First-principles data

Calculations on the reaction Ir(C2H4)2(acac)* → Ir(CH3C(O)CC(CH3)O)(C2H4)2* + H* on Ir(111) precovered with 7.4 O per nm² (1.61 nm² cell, acac: acetylacetonate) with optB88-vdW//rev-vdW-DF2 (remark: the same calculation in rev-vdW-DF2 missed its lab check on clean surfaces' barriers; it binds differently on the clean surface) yield an ETS(covered) − ETS(clean), both relative to the gas phase of 1.50 eV.

Calculations on the open step along [11-2] on the N-terminated (111) surface of cubic titanium nitride TiN (space group Fm-3m, No. 225) (unreconstructed, one layer high, from the vicinal (243) surface with terraces 8.9 Å wide, second lowest-energy edge termination in PBEsol at midway chemical potentials, whose least coordinated atom is N with 2 neighbours, stoichiometric) with PBEsol yield an additional missing neighbours per period along the step compared with the terraces (within 2.53 Å) of 2, a repeat distance along the step of 5.16 Å and a ledge height of 2.43 Å.

Calculations on interstitial H next to interstitial O in HfO2 (space group Pca21) (charge -3, C1 symmetry, local vibrational mode: the 3rd highest of 4) with HSE06 at r2SCAN's lattice yield a harmonic vibrational frequency (96-site supercell, single k-point) of 1018 cm⁻¹.

With r2SCAN+rVV10, we obtain for SiMe3(OH) adsorbed on bare monoclinic ZrO2(-111) (coverage 0.75 per nm², reacted: split into SiC3H9O (on Zr) and H (on O), 1 O-H bond opened) (remark: not checked against measurements; other products may be lower) an energy change on reactive adsorption of the gas-phase molecule (negative if exothermic) of -2.09 eV.

Calculations on wurtzite ZnS alloyed with Cd at 33.3% of the cation sites (stress-free, one quasi-random Zn32Cd16S48 cell) with HSE06 on r2SCAN+rVV10 geometries (remark: this method missed its lab check) yield a calculated band gap (counting any defect levels) of 2.91 eV.

With RPBE//rev-vdW-DF2, we obtain for a Co(CH2CHCH2)(CO)3 adsorbate on Si-terminated CoSi2(111) bearing 6.1 I atoms nm⁻² (1.49 nm² cell) (remark: the same calculation in rev-vdW-DF2 missed its lab check on clean surfaces; the search may have missed a lower arrangement of the layer) an adsorption energy (negative values indicate binding) of 0.18 eV and a change in adsorption energy relative to the clean surface (positive = weaker binding) of -0.11 eV.

Calculations on Au at the Cu/SiO2 coincidence phase boundary, (111) plane of Cu against the O-terminated (0001) plane of α-quartz SiO2 (one solute atom per 0.66 nm², matched at 4:1 surface cells, rotated by 0°, SiO2 strained by 2.8% and 2.8%) with RPBE (remark: the same calculation in r2SCAN missed its lab check; an idealized interface, with no sites tried inside the SiO2; the conductor would break within itself first; the bare oxygen-rich face may have a lower form) yield a ΔW_sep per solute atom (Rice-Wang), solute on the Cu fracture surface, negative for embrittlement of -0.43 eV.

With PBEsol on rescaled r2SCAN geometries, we obtain for a free-standing (0001) slab, 0.52 nm thick, of trigonal Pd-Al compound Pd2Al3 (space group P-3m1, No. 164) (5 atomic layers, both faces Al-terminated and cut 1.02 Å above the next Pd layer, 300 K, current along [11-20]) (remark: not checked against measurements) a Sharvin conductance per unit width with EF shifted by -0.2 eV of 5.70 G₀/nm, a Sharvin conductance per unit width with EF shifted by -0.1 eV of 5.32 G₀/nm, a Sharvin conductance per unit width with EF shifted by +0.1 eV of 3.99 G₀/nm and a Sharvin conductance per unit width with EF shifted by +0.2 eV of 3.55 G₀/nm.